Simulation summary

| formula | case | functional | remark | W 4f7/2 BE (vs. E_F, one-point calibration to experiment) [eV] | binding energy offset of the tungsten 4f7/2 photoemission peak from the substrate's own peak [eV] |
|---|---|---|---|---|---|
| uncovered (110) face of tungsten | surface W atom (bonded to 10 W, and to Ga and C of the adsorbate; 0.1 Å above the adsorbate-free surface's top heavy atom) beside the adsorbed product of the step GaMe3 → GaMe2* + Me*, coverage 0.88 per nm² | RPBE ΔSCF on r²SCAN+rVV10 geometries | its lab check passed, but had no case like this; the product may have lower forms | 31.33 | -0.07 |